Simulation summary

- CaF2 in P42/mnm: HSE calculated band gap Eg 8.98 eV; vs measured: CaF2 (Fm-3m): band gap = 12.2 eV
- trigonal HfIrSiTe6 in P312: r2SCAN+rVV10 calculated band gap Eg 0.00 eV
- Ni2FeSbO6 in R3: r2SCAN+U net magnetization 0.00 Bohr magnetons per atom
- monoclinic LuMgTiH7 in C2/m: r2SCAN+rVV10 formation energy -0.47 eV/atom
- monoclinic ordered Ge0.25Si0.75 in C2/m: r²SCAN calculated band gap Eg 0.72 eV
- Ti2CrMn in Fm-3m: r²SCAN G 60 GPa, elastic modulus 156 GPa
- orthorhombic Ga3O4 in Pnnm: r²SCAN cell volume per atom 11.4 Å³ per atom
- orthorhombic CoMnSe3 in Pca2_1: r2SCAN+rVV10 formation energy -0.47 eV/atom